Computed values

PBEsol predicts that the Hf-Mo compound Hf2Mo (Cmcm, #63) (+2% [010] uniaxial strain) has an atomic volume of 19 Å^3/atom. N12 predicts that the sodium silver aluminum sulfide NaAgAl2S4 (I-4, #82) ((001)-plane biaxial strain: -2%) has an atomic volume of 21 Å^3/atom. r2SCAN+D3(BJ)-ATM predicts that the yttrium titanium niobium silicide Y2TiNbSi2 (P-4m2, #115) has a net magnetic moment μ of 0.1 μB/atom. r²SCAN predicts that the Sr-Mg-In compound Sr2MgIn3 (Cm, #8) has a computed band gap of 0.0 eV.